- BiInSr (#129): r2SCAN+rVV10 net transport spin polarization along the majority-spin direction 0.00 %, rms electron velocity at the Fermi level 5.55 10⁵ m/s, lowest plasma frequency ω$_p$ along any direction 2.93 eV, bulk resistivity times mean free path, ρ$_{0λ}$ 33.8 10⁻¹⁶ Ω m², (ρλ)_min (best transport axis) 32.1 10⁻¹⁶ Ω m², highest ρλ among the transport axes 34.7 10⁻¹⁶ Ω m²
- (100) silicon dioxide surface (#122): r2SCAN (remark: may be polar) surface energy γ 3.25 J m⁻²; vs lab value: SiO2 (amorphous): mean surface energy 0.259 J/m² (296 K, surface enthalpy, dried precipitated silica gel, heat of solution calorimetry)
- BaBi$_4$Mg$_5$ (#164): r2SCAN+rVV10 calculated smallest direct band-gap energy E$_g$,dir 0.67 eV, calculated electronic band gap E$_g$ with SOC included 0.00 eV
- gallium germanium telluride (#166): HSE06 calculated smallest direct band-gap energy E$_g$,dir 0.91 eV
- huntite-type terbium gallium borate: r2SCAN modulus of elasticity in shear 69 GPa, modulus of elasticity in tension 185 GPa
- (110) KSe$_4$Ta$_2$ surface (#6): PBEsol surface energy γ 0.27 J m⁻²
- AlPSeZn (#25): DD-r2SCANH with spin-orbit coupling calculated E$_g$ 2.41 eV
- caesium zirconate (#63): PBE0 (remark: without LO-TO splitting) maximum zone-center phonon frequency (no LO-TO splitting) 714 cm⁻¹
- Ga2SeS (Pnma): r2SCAN+rVV10 atomic volume 23.2 Å³ per atom
- HfP2S6 (Fdd2): r2SCAN+rVV10 net magnetic moment μ 0.00 μB per atom
- C$_3$N$_3$RhSr$_3$ (#176): r2SCAN net magnetic moment μ 0.00 μB per atom
- alpha-Mg2V2O7 (P21/c): derived from AMSET without the carriers' screening of phonons (r2SCAN's bands fitted to HSE06's, with spin-orbit coupling), and from the phonons' Boltzmann equation (r2SCAN) peak n-type ZT at 900 K with the lattice thermal conductivity scaled from 300 K 0.0064